Computed values

Ti3PoCl7 (P3m1) by r2SCAN+U+rVV10 → Curie temperature 17 K, mean field temperature 39 K, Curie Weiss temperature 39 K, magnon bandwidth 32 meV, spin wave stiffness 29 meV Å², exchange stiffness 0.12 pJ/m
UInRbCl₆ (#163) by HSE06 → computed least direct gap 2.96 eV
Yb₂PbS₄ (#62) by r2SCAN+rVV10 → formation energy -1.62 eV/atom
Ag₂Pt₅Mg (#139) by r²SCAN → field gradient Vzz (Mg) -0.34 ×10²¹ V/m², field gradient's asymmetry (Mg) 0.00, quadrupole coupling size (Mg) 1.61 MHz, highest NQR line (Mg) 0.484 MHz, field gradient Vzz (Ag) -2.45 ×10²¹ V/m², field gradient's asymmetry (Ag) 0.00
AuPd₈Fe₂ (#12) by r²SCAN → sizes of spin moments (with spin-orbit coupling, Fe) 3.54 μB, sizes of spin moments (with spin-orbit coupling, Pd) 0.29 μB, net spin moment (with spin-orbit coupling) 9.16 μB per formula unit
SnCs₂Se₄ (#12) by r2SCAN+rVV10 → electrons per atom (filled shells, Cs 5p) 6.0, band centre from the valence band top (filled shells, Cs 5p) -8.02 eV, electrons per atom (filled shells, Sn 5s) 1.2, band centre from the valence band top (filled shells, Sn 5s) -7.96 eV, electrons per atom (filled shells, Sn 5p) 2.1, electrons per atom (filled shells, Se 4p) 4.6
PuRb₆I₈ (#148) by r2SCAN+U → energy above hull 17 meV/atom, density 4.03 g/cm³
C₉H₆F₃NOS (#4) by r2SCAN+SOC → valence spin splitting 0.00 meV, conduction spin splitting 1 meV
EuGe (#63), 151Eu Mössbauer spectrum by r²SCAN → isomer shift against EuF3 (Eu) -8.3 mm/s, quadrupole coupling (Eu) -4.32 mm/s, field gradient Vzz (Eu) -3.44 ×10²¹ V/m², field gradient's asymmetry (Eu) 0.30
RuOI₂ (#71) by r2SCAN+rVV10 → nearest neighbours (Ru–O) 1.87 Å, nearest neighbours (Ru–I) 2.72 Å
Y2Ni3CuSn4 (P-4m2) by r²SCAN → density 7.68 g/cm³
SnCuLaS₃ (#11) by r²SCAN → band centre from the valence band top (filled shells, Sn 5s) -5.59 eV, electrons per atom (filled shells, Sn 5p) 1.6, electrons per atom (filled shells, S 3p) 4.7, band centre from the valence band top (filled shells, S 3p) -3.24 eV
WNa₃O₄Cl (#129) by r²SCAN → electrons per atom (filled shells, W 5d) 3.2, band centre from the valence band top (filled shells, W 5d) -2.98 eV, electrons per atom (filled shells, O 2p) 4.9, band centre from the valence band top (filled shells, O 2p) -1.42 eV, electrons per atom (filled shells, Cl 3p) 5.8, band centre from the valence band top (filled shells, Cl 3p) -0.80 eV
MnCr₂ (#139) by r²SCAN → elastic constant (C11) 222 GPa, elastic constant (C12) 20.5 GPa, elastic constant (C13) 53.9 GPa, elastic constant (C33) 139 GPa, elastic constant (C44) 96.0 GPa, elastic constant (C66) 86.4 GPa
CuCsSeBr₆ (#5) by r2SCAN+rVV10 → computed least direct gap 0.99 eV
Ga₈ZnSc₂ (#123) by r²SCAN → volume 17.3 Å³/atom
W₂K₄OCl₁₀ (#139) by r2SCAN+U+rVV10 → bulk over shear modulus 1.85, longitudinal sound speed 3.18 km/s, transverse sound speed 1.78 km/s, mean sound speed 1.98 km/s, Debye temperature 200 K, minimum lattice thermal conductivity 0.43 W/(m K)
LaAgAu4 (F-43m) by r²SCAN → nearest neighbours (Au–Au) 2.77 Å, nearest neighbours (Ag–Au) 3.27 Å, nearest neighbours (La–Au) 3.27 Å
Pt₄Ac₃Si₂ (#12) by r²SCAN → mean Bader basin volume (Ac) 24.3 Å³, mean Bader basin volume (Pt) 27.4 Å³, mean Bader basin volume (Si) 17.2 Å³
Li₄BH₁₀N₃ (#199) by r²SCAN → electron density of states mass 0.63 m_e, effective density of conduction states at 300 K 1.2e+19 per cm³, distance to the next conduction band 1.28 eV, hole mass 13 m_e, hole density of states mass 12 m_e, effective density of valence states at 300 K 1e+21 per cm³
AlTiPd₂ (#123) by r²SCAN → permittivity at 633 nm (ε1) -2.8, permittivity at 633 nm (ε2) 13
C₂₀H₁₄S₂ (#2) by HSE06 → computed least direct gap 3.05 eV, computed band gap with spin-orbit coupling 3.04 eV
TaTiCa₂N₄ (#10) by r²SCAN → interband ε2 (0.5 eV) 1.0, interband ε2 (0.75 eV) 0.38, interband ε2 (1 eV) 0.23, interband ε2 (1.25 eV) 0.30, interband ε2 (1.5 eV) 0.67, interband ε2 (2 eV) 0.60
Pt₂PdSe₆ (#162) by r2SCAN+rVV10 → formation energy -0.40 eV/atom